Calculated properties

PET-OMat-S (machine-learned potential) predicts that Co₄FePt₄ in I4/mmm has an elastic stiffness coefficient c44 of 126.6 GPa, a VRH Poisson's ratio of 0.216, an isotropic aggregate VP of 4.009 km s⁻¹, a shear sound speed (polycrystalline) of 2.414 km s⁻¹ and a θD^el of 336.2 K.